Computed values

r2SCAN+rVV10 gives one N2 molecule in amorphous Al2O3 (at one cell's lowest site, centred 2.32 Å from the nearest atom of the undisturbed glass, closest contact N to Al 2.14 Å) (remark: not checked against measurements; a learned potential made the glass; for the intact gas, which may also react with the glass) a solution energy E_sol (gas-phase reference, negative = bound) of 0.73 eV and a vibrational zero-point contribution to the solution energy E_sol of 0.07 eV.
r2SCAN+rVV10 on r2SCAN geometries predicts that an extra Cd atom in amorphous Al2O3 (charge 0, mean over cells' lowest sites) (remark: not checked against measurements; a learned potential made the glass) has a solution energy referenced to bulk Cd of 1.90 eV and an E_sol (ref. free Cd atom) of 0.57 eV.
HSE06 on r2SCAN geometries predicts that a single interstitial V atom in a-SiO2 (q = +1 e, Fermi level in mid-gap, arithmetic mean over the global-minimum sites of the cells) (remark: not checked against measurements; a learned potential made the glass) has an E_sol (ref. free V atom) of -2.70 eV.
r2SCAN predicts that a Na atom occupying a Ti lattice site in tetragonal AlTiN2 (space group I41/amd, #141) (alloy with ordered site occupancies) (remark: not checked against measurements) has a dissolution energy of Na with elemental bulk Na and Ti as reference states of 2.57 eV.
r2SCAN gives amorphous TaC with one added Mg atom (atom relaxed after insertion at the largest voids, unweighted mean over sites) (remark: not checked against measurements; a learned potential made the glass; the glass settled further at some sites) a solution energy referenced to bulk Mg of -0.64 eV.
DD-PBE0 on r2SCAN geometries predicts that an extra Ga atom in borosilicate glass with four B to 15 Si (q = +2 e, Fermi level in mid-gap, arithmetic mean over the global-minimum sites of the cells) (remark: not checked against measurements; the glass is a bond-switching model) has an E_sol (ref. free Ga atom) of 0.54 eV.
PBEsol on r2SCAN geometries predicts that amorphous LaAlO3 with one added Cu atom (q = +2 e, Fermi level in mid-gap, arithmetic mean over the global-minimum sites of the cells) (remark: not checked against measurements; a learned potential made the glass) has a solution energy referenced to bulk Cu of 1.88 eV and an E_sol (ref. free Cu atom) of -2.20 eV.
RPBE on r2SCAN geometries gives a Ru atom occupying a C lattice site in hexagonal tungsten carbide (WC) (space group P-6m2, #187) (chemical potentials bounded by the elemental phases or spontaneous vacancy formation, competing compounds not considered) (remark: not checked against measurements) a solution energy of Ru under W-rich conditions, relative to bulk Ru of 7.15 eV and a solution energy of Ru under C-rich conditions, relative to bulk Ru of 7.56 eV.
PBEsol on r2SCAN geometries gives Ru_i in a-SiN:H ([H] = 20 at.%) (q = -1 e, Fermi level in mid-gap, arithmetic mean over the global-minimum sites of the cells) (remark: not checked against measurements; the glass is a bond-switching model; the glass settled further in some cells; this method may prefer other sites) a solution energy referenced to bulk Ru of 2.40 eV and an E_sol (ref. free Ru atom) of -5.37 eV.
optB86b-vdW on r2SCAN geometries predicts that a Ti atom occupying a Sc lattice site in cubic scandium trialuminide (Al3Sc) (space group Pm-3m, #221) (remark: not checked against measurements) has a dissolution energy of Ti with elemental bulk Ti and Sc as reference states of 0.44 eV.
HSE06 on r2SCAN geometries gives amorphous Na2Si2O5 with one added Al atom (net charge 0, mean of per-cell minimum-energy sites) (remark: not checked against measurements; a learned potential made the glass; charge or spin leaves the guest in some cells) an E_sol (ref. free Al atom) of -2.72 eV.
r2SCAN predicts that a Cu atom occupying a B lattice site in hexagonal tantalum diboride (TaB2) (space group P6/mmm, #191) (remark: not checked against measurements; the ideal crystal is unstable in this method) has a dissolution energy of Cu with elemental bulk Cu and B as reference states of 0.95 eV.
r2SCAN+rVV10 predicts that one Ar atom in non-crystalline sp² BN (most stable site in a single supercell, center 2.79 Å from the nearest unperturbed host atom, shortest guest–host distance d(Ar–N) = 2.97 Å) (remark: not checked against measurements; the glass is a bond-switching model) has a solution energy E_sol (gas-phase reference, negative = bound) of 0.06 eV and a vibrational zero-point contribution to the solution energy E_sol of 0.02 eV.
RPBE on rescaled r2SCAN geometries predicts that oxygen trapped by the ruthenium vacancy in cubic ruthenium aluminide (RuAl) (space group Pm-3m, #221) (O with 2 Al and 3 Ru neighbors, including Ru vacancy formation, chemical potentials from gaseous O2 for O and the pure element for Ru) (remark: not checked against measurements) has a dissolution energy neglecting zero-point vibrations of 0.36 eV and a solution energy including r2SCAN zero-point energy of 0.40 eV.
r2SCAN+rVV10 on r2SCAN geometries gives an additional indium atom in an a-C:H matrix with 36 atomic percent hydrogen (q = +1 e, Fermi level in mid-gap, arithmetic mean over the global-minimum sites of the cells) (remark: not checked against measurements; the glass is a bond-switching model) a solution energy referenced to bulk In of 1.69 eV and an E_sol (ref. free In atom) of -0.95 eV.
r2SCAN gives Cl trapped at a vacancy of Al in RhAl (space group Pm-3m) (Cl next to 8 Rh and 6 Al, including the vacancy's formation, Cl taken from Cl2 gas, removed Al referred to the pure element) (remark: not checked against measurements) a dissolution energy neglecting zero-point vibrations of 4.91 eV and an E_sol (with ZPE) of 4.93 eV.
r2SCAN+rVV10 on rescaled r2SCAN geometries gives F at an interstitial site in tetragonal copper dialuminide (CuAl2) (space group I4/mcm, #140) (lowest-energy site, F coordinated by 2 Al, F from HF with H2 released) (remark: not checked against measurements) a dissolution energy neglecting zero-point vibrations of -0.40 eV and a solution energy including r2SCAN zero-point energy of -0.46 eV.
r2SCAN on r2SCAN+rVV10 geometries predicts that one Xe atom in organosilicate glass (SiCOH) with two methyl groups to three Si (modelled as Si27C18O45H54) (at one cell's lowest site, centred 3.21 Å from the nearest atom of the undisturbed glass, closest contact Xe to H 3.30 Å) (remark: not checked against measurements; the glass is a bond-switching model) has a solution energy E_sol (gas-phase reference, negative = bound) of -0.06 eV.
RPBE on r2SCAN geometries gives Ru at an interstitial site in orthorhombic dimolybdenum carbide (Mo2C) (space group Pbcn, #60) (remark: not checked against measurements; a lower, disordered structure isn't counted) a solution energy of Ru relative to bulk Ru of 5.27 eV.
r2SCAN+rVV10 on r2SCAN geometries predicts that Y dissolved interstitially in a-SiCN:H with 39% H (q = +3 e, Fermi level in mid-gap, arithmetic mean over the global-minimum sites of the cells) (remark: not checked against measurements; the glass is a bond-switching model; the glass settled further in some cells) has a solution energy referenced to bulk Y of 2.48 eV and an E_sol (ref. free Y atom) of -1.86 eV.
PBEsol on r2SCAN geometries predicts that amorphous Si3N4 with one added Pb atom (q = +1 e, Fermi level in mid-gap, arithmetic mean over the global-minimum sites of the cells) (remark: not checked against measurements; a learned potential made the glass; charge or spin leaves the guest in some cells; the guest binds to a flaw of the glass in some cells; this method may prefer other sites) has a solution energy referenced to bulk Pb of 2.41 eV and an E_sol (ref. free Pb atom) of -0.94 eV.
rev-vdW-DF2 on r2SCAN+rVV10 geometries predicts that one H2 molecule in glassy GeS2 (most stable site in a single supercell, center 3.38 Å from the nearest unperturbed host atom, shortest guest–host distance d(H–S) = 3.24 Å) (remark: not checked against measurements; a learned potential made the glass) has a solution energy E_sol (gas-phase reference, negative = bound) of -0.13 eV.
r2SCAN+rVV10 on r2SCAN geometries gives an extra Ru atom in amorphous Ta2O5 (charge 0, mean over cells' lowest sites) (remark: not checked against measurements; a learned potential made the glass) a solution energy referenced to bulk Ru of 2.38 eV and an E_sol (ref. free Ru atom) of -4.29 eV.
PBEsol on r2SCAN geometries predicts that an interstitial K atom in OSG (SiCOH) with two methyl groups per three Si atoms (q = +1 e, Fermi level in mid-gap, arithmetic mean over the global-minimum sites of the cells) (remark: not checked against measurements; the glass is a bond-switching model) has a solution energy referenced to bulk K of -1.78 eV and an E_sol (ref. free K atom) of -2.71 eV.
RPBE on rescaled r2SCAN geometries predicts that chlorine trapped by the silicon vacancy in orthorhombic nickel monosilicide (NiSi) (space group Pnma, #62) (Cl coordinated by 6 Ni, vacancy formation energy included, Cl referenced to Cl2 gas and removed Si to elemental Si) (remark: not checked against measurements) has a dissolution energy neglecting zero-point vibrations of 2.69 eV and a solution energy including r2SCAN zero-point energy of 2.72 eV.
RPBE on rescaled r2SCAN geometries gives H at an interstitial site in tetragonal titanium aluminide (TiAl) (space group P4/mmm, #123) (lowest-energy site, H coordinated by 2 Al and 4 Ti, relative to gas-phase H2) (remark: not checked against measurements; run without spin, though r2SCAN would give the crystal moments) a dissolution energy neglecting zero-point vibrations of 0.09 eV and a solution energy including r2SCAN zero-point energy of 0.12 eV.
RPBE on r2SCAN geometries predicts that an Ag atom occupying a Ti lattice site in cubic titanium nitride (TiN) (space group Fm-3m, #225) (remark: not checked against measurements) has a dissolution energy of Ag with elemental bulk Ag and Ti as reference states of 6.42 eV.
rev-vdW-DF2 on r2SCAN+rVV10 geometries predicts that one Ne atom in SiN:H (amorphous, H content 20 at.%, model Si44N62H26) (most stable site in a single supercell, center 2.18 Å from the nearest unperturbed host atom, shortest guest–host distance d(Ne–H) = 2.26 Å) (remark: not checked against measurements; the glass is a bond-switching model) has a solution energy E_sol (gas-phase reference, negative = bound) of 0.12 eV.
r2SCAN on r2SCAN+rVV10 geometries predicts that one Xe atom in hydrogenated amorphous silicon-carbon alloy (a-SiC:H) with 42 at.% H (model composition Si40C44H60) (most stable site in a single supercell, center 2.51 Å from the nearest unperturbed host atom, shortest guest–host distance d(Xe–H) = 2.63 Å) (remark: not checked against measurements; the glass is a bond-switching model) has a solution energy E_sol (gas-phase reference, negative = bound) of 0.49 eV.
rev-vdW-DF2 on r2SCAN+rVV10 geometries gives one Kr atom in hydrogenated amorphous silicon carbon nitride (SiCN:H) with 39 at.% H (model composition Si36N22C28H54) (most stable site in a single supercell, center 2.71 Å from the nearest unperturbed host atom, shortest guest–host distance d(Kr–H) = 2.75 Å) (remark: not checked against measurements; the glass is a bond-switching model) a solution energy E_sol (gas-phase reference, negative = bound) of -0.23 eV.
optB86b-vdW on r2SCAN geometries gives an Al atom occupying a Nb lattice site in hexagonal niobium nitride (NbN) (space group P-6m2, #187) (chemical potentials bounded by the elemental phases or spontaneous vacancy formation, competing compounds not considered) (remark: not checked against measurements) a solution energy of Al under Nb-rich conditions, relative to bulk Al of 2.50 eV and a solution energy of Al under N-rich conditions, relative to bulk Al of -0.18 eV.
PBEsol on rescaled RPBE geometries gives N at an interstitial site in cubic cobalt (Co) (space group Fm-3m, #225) (ferromagnetic, lowest-energy site, N coordinated by 6 Co, referenced to NH3 with H2 released) (remark: the same calculation in RPBE missed its lab check on heats of solution) a dissolution energy neglecting zero-point vibrations of 0.94 eV and an E_sol incl. RPBE ZPE of 0.52 eV.